r²SCAN predicts that Ni3AlSi (space group C2/m) has a first-neighbor distance r(Ni–Si) of 2.28 Å, a first-neighbor distance r(Ni–Al) of 2.44 Å and a dNN(Ni–Ni) of 2.45 Å.
r²SCAN gives tetragonal LaGaO2S (space group No. 99) a first-neighbor distance r(Ga–O) of 2.03 Å, a first-neighbor distance r(Ga–S) of 2.25 Å and a first-neighbor distance r(La–O) of 2.41 Å.